First-principles data

At the PBEsol on HSE06 geometries level, a Si vacancy (charge -1; spin moment 1 μB; 3.8 Å into the Si from the interface; nearest its centre are Si at 2.1 Å, Si at 2.2 Å and Si at 2.3 Å) in a stack of Si3N4/Si(001) (remark: atoms' shifts narrowly missed their lab check; one small model of the interface; atoms move off their sites) shows a change in initial-state Si 2p binding energy caused by the defect at one atom 2.1 Å from its centre of -0.49 eV, a change in initial-state Si 2p binding energy caused by the defect at one atom 2.2 Å from its centre of -0.38 eV, a change in initial-state Si 2p binding energy caused by the defect at one atom 2.3 Å from its centre of -0.04 eV, a change in initial-state Si 2p binding energy caused by the defect at one atom 2.6 Å from its centre of 0.48 eV, a change in initial-state Si 2p binding energy caused by the defect at one atom 3.4 Å from its centre of -0.01 eV and a defect-induced initial-state Si 2p binding-energy shift for one atom 3.6 Å from the defect center (lower-valued of 2 site types at that distance) of -0.52 eV. At the PBEsol on HSE06 geometries level, an O vacancy with added H (charge +1; 0.9 Å into the amorphous SiO2 from the interface at the Ga face (0001) of GaN; nearest its centre are H at 0.0 Å, Si at 1.6 Å and Ga at 1.9 Å) in a stack of SiO2/GaN (polar faces) (remark: atoms' shifts narrowly missed their lab check; one small model of the interface) shows a change in initial-state Si 2p binding energy caused by the defect at one atom 1.6 Å from its centre of 0.90 eV, a change in initial-state Ga 2p binding energy caused by the defect at one atom 1.9 Å from its centre of 0.82 eV, a change in initial-state O 1s binding energy caused by the defect at one atom 2.4 Å from its centre of 0.69 eV, a change in initial-state O 1s binding energy caused by the defect at one atom 2.5 Å from its centre of 0.91 eV, a change in initial-state O 1s binding energy caused by the defect at one atom 2.6 Å from its centre of 0.96 eV and a change in initial-state N 1s binding energy caused by the defect at one atom 2.7 Å from its centre of 1.16 eV. At the PBEsol on HSE06 geometries level, an O vacancy (charge +2; 4.8 Å into the amorphous SiO2 from the interface; nearest its centre are O at 2.5 Å, O at 2.6 Å and Si at 2.6 Å) in a stack of non-crystalline Al2O3 layer over a non-crystalline SiO2 underlayer (remark: atoms' shifts narrowly missed their lab check; one small model of the interface; atoms move off their sites) shows a change in initial-state Si 2p binding energy caused by the defect at one atom 3.1 Å from its centre of 0.98 eV, a change in initial-state O 1s binding energy caused by the defect at one atom 3.2 Å from its centre of 1.06 eV, a change in initial-state O 1s binding energy caused by the defect at one atom 3.6 Å from its centre of 1.18 eV, a change in initial-state O 1s binding energy caused by the defect at one atom 3.7 Å from its centre of 0.90 eV, a change in initial-state Si 2p binding energy caused by the defect at one atom 3.8 Å from its centre of 0.85 eV and an initial-state Si 2p core-level shift (CLS) in binding energy due to the defect for a single atom at 3.9 Å from its centre (3rd highest in value of 3 inequivalent sites there) of 0.90 eV. According to PBEsol on HSE06 geometries, interstitial H (charge +1; 1.3 Å into the Si from the interface; nearest its centre are H at 0.0 Å, Si at 1.6 Å and Si at 1.6 Å) in a stack of Si4O5N2/Si(001) (remark: atoms' shifts narrowly missed their lab check; one small model of the interface) has a change in Si 2p binding energy on introducing the defect (initial-state model, 2-atom average at 1.6 Å from the defect centre) of 0.98 eV, a change in initial-state O 1s binding energy caused by the defect at one atom 2.3 Å from its centre of 0.69 eV, a change in Si 2p binding energy on introducing the defect (initial-state model, 2-atom average at 3.1 Å from the defect centre) of 0.39 eV, a change in initial-state O 1s binding energy caused by the defect at one atom 3.2 Å from its centre of 0.41 eV, a change in initial-state Si 2p binding energy caused by the defect at one atom 3.2 Å from its centre of 0.46 eV and a defect-induced initial-state Si 2p binding-energy shift for one atom 3.3 Å from the defect center (lower-valued of 2 site types at that distance) of 0.38 eV. At the PBEsol on HSE06 geometries level, an O vacancy with added N (charge 0; spin moment 1 μB; 1.8 Å into the amorphous SiO2 from the interface; nearest its centre are N at 0.0 Å, Si at 1.7 Å and In at 2.1 Å) in a stack of atomistic model 2 of the all-amorphous SiO2-on-InGaZnO4 stack (remark: atoms' shifts narrowly missed their lab check; one small model of the interface) shows a change in initial-state Si 2p binding energy caused by the defect at one atom 1.7 Å from its centre of 0.08 eV, a change in initial-state In 3d binding energy caused by the defect at one atom 2.1 Å from its centre of -0.10 eV, an initial-state O 1s core-level shift (CLS) in binding energy due to the defect for a single atom at 2.7 Å from its centre (3rd highest in value of 3 inequivalent sites there) of 0.08 eV, an initial-state O 1s BE shift due to the defect for the atom with the 2nd highest of 3 distinct values 2.7 Å from its center of 0.16 eV, an initial-state O 1s BE shift due to the defect for the atom with the highest of 3 distinct values 2.7 Å from its center of 0.22 eV and a change in initial-state O 1s binding energy caused by the defect at one atom 2.8 Å from its centre of 0.06 eV.